First-principles data

Os2La2I (P63/mmc)
functional: r²SCAN+rVV10
density: 9.10 g/cm³
energy above competing phases: -40 meV/atom
cohesive energy: 6.08 eV/atom
states at Fermi level: 1.17 per eV per atom

YCCl (C2/m)
functional: r²SCAN+rVV10
density: 3.77 g/cm³
energy above competing phases: 96 meV/atom
cohesive energy: 5.92 eV/atom
states at Fermi level: 0.20 per eV per atom

PdNiSb2 (P-3m1)
functional: r²SCAN+rVV10
density: 9.12 g/cm³
energy above competing phases: 0 meV/atom
cohesive energy: 4.09 eV/atom
states at Fermi level: 0.39 per eV per atom

SnThH (Cmcm)
functional: DFT-r2SCAN
density: 9.75 g/cm³
energy above competing phases: 49 meV/atom
states at Fermi level: 0.58 per eV per atom

CuNiSrSi (R3m)
functional: DFT-PBEsol
density: 5.34 g/cm³
states at Fermi level: 0.45 per eV per atom

K6Zn2O5 (I-42m)
functional: DFT-r2SCAN
density: 3.02 g/cm³
energy above competing phases: 111 meV/atom
cohesive energy: 3.02 eV/atom

delafossite copper tantalum nitride (R-3m)
functional: DFT-r2SCAN
density: 9.15 g/cm³
energy above competing phases: 149 meV/atom
cohesive energy: 6.06 eV/atom

Ir2RaSi2 (I4/mmm)
functional: DFT-PBEsol
density: 10.67 g/cm³
states at Fermi level: 0.26 per eV per atom

TlLi2BO3 (Pmmn)
functional: DFT-r2SCAN
density: 5.97 g/cm³
energy above competing phases: 97 meV/atom
cohesive energy: 4.85 eV/atom

InCuLa (P-62m)
functional: DFT-r2SCAN
density: 7.47 g/cm³
energy above competing phases: -7 meV/atom
cohesive energy: 3.87 eV/atom
states at Fermi level: 0.55 per eV per atom

BaRaN2H2 (P4mm)
functional: DFT-r2SCAN
density: 5.94 g/cm³
energy above competing phases: 4 meV/atom
cohesive energy: 3.62 eV/atom

Pt4Mg3Sb4 (P-43m)
functional: DFT-r2SCAN
density: 9.18 g/cm³
energy above competing phases: 108 meV/atom
cohesive energy: 4.09 eV/atom
states at Fermi level: 0.52 per eV per atom

Ni2LiB2 (I41/amd)
functional: DFT-r2SCAN
density: 5.17 g/cm³
energy above competing phases: 177 meV/atom
cohesive energy: 4.81 eV/atom
states at Fermi level: 0.33 per eV per atom

Au3AcBa2Si3 (P3m1)
functional: r²SCAN+rVV10
density: 8.28 g/cm³
energy above competing phases: 24 meV/atom
cohesive energy: 4.54 eV/atom
states at Fermi level: 0.43 per eV per atom

Ba2LaTaO6 (C2/m)
functional: DFT-r2SCAN
density: 7.08 g/cm³
energy above competing phases: -31 meV/atom
cohesive energy: 6.68 eV/atom

silver tetraiodozincate (Ag2ZnI4) (I-4)
functional: r²SCAN+rVV10
density: 5.45 g/cm³
energy above competing phases: 3 meV/atom
cohesive energy: 2.41 eV/atom

chalcopyrite AgInSe2 (I-42d)
functional: r²SCAN+rVV10
density: 5.72 g/cm³
cohesive energy: 3.30 eV/atom
experiment: density 5.81 g/cm³ (chalcopyrite, X-ray), cohesive energy 3.122 eV per atom (heat of atomization)

L12-ordered PtFe3
functional: DFT-r2SCAN
density: 11.46 g/cm³
energy above competing phases: 52 meV/atom
cohesive energy: 5.07 eV/atom
states at Fermi level: 0.93 per eV per atom

ScCsTe2 (P63/mmc)
functional: r²SCAN+rVV10
density: 5.09 g/cm³
energy above competing phases: -36 meV/atom
cohesive energy: 3.99 eV/atom

PbSbTe2 (P4/mmm)
functional: DFT-r2SCAN
density: 7.33 g/cm³
cohesive energy: 2.67 eV/atom
states at Fermi level: 0.571 per eV per atom

rhombohedral PZO (R3m)
functional: DFT-r2SCAN
density: 7.82 g/cm³
energy above competing phases: 30 meV/atom
experiment: PbZrO3 (Pbam): density 8.3 g/cm³

sodium tetrafluoroaluminate (NaAlF4) (Pnma)
functional: DFT-r2SCAN
density: 3.00 g/cm³
energy above competing phases: 41 meV/atom
cohesive energy: 4.94 eV/atom

Fe3SiH (Pm-3m)
functional: DFT-r2SCAN
density: 6.69 g/cm³
cohesive energy: 4.27 eV/atom
states at Fermi level: 0.52 per eV per atom

ScRh4Ge2 (P42/mnm)
functional: DFT-r2SCAN
density: 9.13 g/cm³
energy above competing phases: 145 meV/atom
cohesive energy: 5.44 eV/atom
states at Fermi level: 0.54 per eV per atom